Simulation summary

Formula & Case & Functional & Remark & Result \\
\hline
O-Mo(NMe2)3* on amorphous HfO$_2$ (6.7 OH nm⁻²) formed from Mo(NMe2)4 and O-H* by HNMe2 elimination & H2 adsorbed, in-plane cell area 1.19 nm², pressure of the gas 10 Pa & transition-state theory on HSE06-D3(BJ)//r2SCAN+rVV10 & not checked against measurements; one patch of a glass that a learned potential made; the precursor's own reaction is doubtful & log10 of the fractional coverage of physisorbed or chemisorbed intact molecules in equilibrium with the gas at 250 °C, not counting reactions -8.0 \\
amorphous SiO$_2$ at an OH density of 4.1 per nm² on which Ru(cymene)(chd) has bound as O-Ru(cymene)(chd·H)* by taking H from a surface O-H* & reaction Ru(cymene)(chd·H)* + H2 → Ru(chd·H)(H2)* + cymene (with further changes of bonds), simulation cell cross-section 1.45 nm² & r2SCAN+rVV10 & not checked against measurements; one patch of a glass that a learned potential made; other bonds change too; the precursor's own reaction is doubtful; the slab has a lower form & reaction energy from the separated reactants to the adsorbed products 0.70 eV; energy of the separated products relative to the separated reactants 1.68 eV; E$_{des}$ of the gaseous product 0.98 eV \\
clean (110) facet of W & WF6 adsorbed on a full inhibitor layer of acetylacetone (enol) (bound by Hacac → C5H7O2* + ½ H2; 2.7 per nm²), less one molecule per cell,, simulation cell cross-section 1.48 nm² & transition-state theory on rev-vdW-DF2//r2SCAN+rVV10 & not checked against measurements; with estimated vibrations & E$_a$(molecular desorption, 400 °C) in the Arrhenius rate law 1.95 eV; common logarithm of k$_{des}$ in s⁻¹ for the molecularly adsorbed species leaving intact at 250 °C -1.1; common logarithm of k$_{des}$ in s⁻¹ for the molecularly adsorbed species leaving intact at 400 °C 3.1; common logarithm of k$_{des}$ in s⁻¹ for the molecularly adsorbed species leaving intact at 550 °C 5.7 \\
clean (0001) facet of Ru & reaction Ru(EtCp)2 → C14H17Ru* + H* (by C-H scission; Ru(EtCp)2 = bis(ethylcyclopentadienyl)ruthenium) at a full inhibitor layer of 1-octanethiol (bound by OctSH → C8H17S* + ½ H2; 5.7 per nm²), less one molecule per cell,, in-plane cell area 1.57 nm², pressure of the gas 10 Pa & transition-state theory on rev-vdW-DF2//r2SCAN+rVV10 & not checked against measurements; an unconfirmed saddle; the reference layer relaxed to a lower form; with estimated vibrations & activation energy for reaction out of the adsorbed state from the Arrhenius equation at 250 °C 1.62 eV; log10 of the first-order rate constant for reaction of the adsorbed species, in s⁻¹, at 250 °C -2.8; log10 of the back-reaction rate constant in s⁻¹ at 250 °C 8.6; log10 γ (γ = reaction probability per collision) at 250 °C -17.4 \\
clean (111) facet of Cu & reaction Hf(OiPr)4 → C12H27HfO4* + H* (by C-H scission; Hf(OiPr)4 = tetraisopropoxohafnium) at a full inhibitor layer of acetic acid (bound by AcOH → C2H3O2* + ½ H2; 6.7 per nm²), less one molecule per cell,, simulation cell cross-section 1.48 nm² & r2SCAN+rVV10 & not checked against measurements; the inhibitors move aside, over an unknown barrier & apparent activation energy relative to the separated reactants -0.22 eV; activation energy E$_a$ referenced to the adsorbed state 0.69 eV; ΔE‡ shift of the TS level by the inhibitor (inhibited − uninhibited, best site on each) 0.81 eV; reaction energy from the separated reactants to the adsorbed products -0.87 eV \\
clean (100) surface of TiN & reaction AlH3(NMe3) → AlH2(NMe3)* + H* (AlH3(NMe3) = trihydrido(trimethylamine)aluminium), simulation cell cross-section 1.16 nm² & optB88-vdW//r2SCAN+rVV10 & not checked against measurements; its electronic state is in doubt & reaction energy from the separated reactants to the adsorbed products -1.05 eV \\
(0001)-oriented β-Si$_3$N$_4$ surface exposing 6.0 Si-H sites/nm² and 6.0 NH sites/nm² & reaction N-H* + Hf(NMe2)4 → N-Hf(NMe2)3* + HNMe2 (Hf(NMe2)4 = tetrakis(dimethylamido)hafnium), simulation cell cross-section 1.50 nm² & optB88-vdW//r2SCAN+rVV10 & r2SCAN+rVV10 missed its lab check on barriers & activation energy E$_a$ referenced to the adsorbed state 1.04 eV; apparent activation energy relative to the separated reactants 0.07 eV \\
clean (110) facet of Mo & reaction MoF6 → MoF4* + F* + F* at a full inhibitor layer of bis(dimethylamino)dimethylsilane (bound by SiMe2(NMe2)2 → SiC6H17N2* + ½ H2; 2.0 per nm²), less one molecule per cell,, in-plane cell area 1.54 nm², pressure of the gas 10 Pa & transition-state theory on rev-vdW-DF2//r2SCAN+rVV10 & not checked against measurements; an upper limit; with estimated vibrations & log10 γ (γ = reaction probability per collision) at 400 °C 0.0 \\